Simulation summary

Calculations on the alpha-As2Te3 (100) surface (space group C2/m) (slab thickness = 20.9 Å) with PBEsol yield an electron affinity χ of 4.37 eV.